Computed values

BaNd2NiO5 (space group Immm) | a search for hops corrected in HSE06 (with a learned potential, which alone relaxed some or all structures) | HSE06 migration barrier of interstitial Cu along the lowest-energy path 1.843 eV
YCu₂Si₂ (space group I4/mmm, no. 139) | r2SCAN meta-GGA | √⟨v_F²⟩ 7.88 10⁵ m/s | unscreened plasma frequency along a 5.02 eV | Drude plasma frequency for E ∥ b 5.02 eV | intraband plasma frequency for c-axis polarisation 4.89 eV
Sr₂GaRuO₆ (space group C2/m, no. 12), (010) facet | r2SCAN meta-GGA | ionization potential 5.18 eV
BaInBi (space group P3m1, no. 156), (112̄0) facet | r2SCAN meta-GGA (remark: on (11−20), with the saddle 0.02 eV below the gas) | H₂O dissociation barrier starting from the gas-phase molecule at the r2SCAN level 0.00 eV